1. Co2P (Fm-3m), on the lattice of Ir2P: LDA bulk modulus 64 GPa
2. praseodymium nitride (PrN) (Fm-3m, cubic), (001) plane strained biaxially by -0.5%: SevenNet-0 (machine-learned potential) (remark: without LO-TO splitting) highest zone-center phonon 181 cm-1
3. ordered PbZr0.5Ti0.5O3 (Pmm2, orthorhombic), (010) plane strained biaxially by +1.5%: RPBE calculated smallest direct gap 2.368 eV
4. Ba2HfPbO6 (P4/mmm, tetragonal): r2SCAN (remark: doubtful) hole mass (harmonic mean over directions) 0.591 m_e
5. Fe4CoPtNi4 (Pm, monoclinic), (001) plane strained biaxially by +4.5%, remaining dimensions unchanged: PBE (remark: doubtful) energy relative to the unstrained cell 58.68 meV/atom
6. TiTaRu2 (P4/mmm): AM05 volume 14.7 Å³/atom
7. Fe2Co7Pt (P3m1, trigonal): PBEsol magnetic moment 1.68 μB/atom
8. ordered AlAs0.75Sb0.25 (Amm2, orthorhombic): GFN1-xTB (tight binding) lowest optical phonon at the zone centre (negative if imaginary) -42.33 cm⁻¹
9. PtPd2Ni3Si3 (Amm2), +3.38% shear strain between [010] and [001]: PBE mean distance to the nearest neighbour 2.363 Å, shortest distance from Pd to its first shell of neighbours 2.430 Å, longest distance from Pd to its first shell of neighbours 2.789 Å
10. Ti7C3N4 (I4mm, tetragonal), under 1.5 GPa pressure: GFN1-xTB (tight binding) volume 9.4 Å³/atom
11. purple plague (AuAl2) (Fm-3m), +1.6% uniaxial strain along [001], other dimensions held: EAM (force field) lowest optical phonon at the zone centre (negative if imaginary) 159.1 cm⁻¹
12. NiPd2Zn (P4/mmm, tetragonal), lattice parameters set to NiCu2Zn values: r2SCAN magnetic moment 0.22 μB/atom